Formula; System; Theory; Remark; Energy of substitutional Ru relative to the lowest-energy Ru configuration there [eV]; Relative stability of the Ru_Cu–V_Cu pair (energy above the most stable Ru state there) [eV]; Relative stability of the Ru interstitial/interstitialcy (energy above the lowest-energy Ru state there) [eV]
Ru diffusion along the coincidence interface of Cu(111) with β-Si3N4(0001); 9:1 coincidence cell, rotation angle 0°, Si3N4 strained by -0.3% and -0.3%; RPBE; "the same calculation in r2SCAN missed its lab check; an idealized interface"; 0.00; 0.56; 0.25